First-principles data

ordered Hf$_{0.5}$Zr$_{0.5}$O$_{2}$ in Pc, aluminum–silicon defect pair (Al$_{\mathrm{Zr}}$–Si$_{\mathrm{Hf}}$), an ordered alloy by r2SCAN → acceptor ionization energy (0/-) 0.43 eV
cassiterite (SnO$_{2}$), fluorine substituting for oxygen by HSE06 (remark: further charges may be stable) → ε(+/0) − E$_{v}$ 2.82 eV, donor ionization energy (+/0) 0.03 eV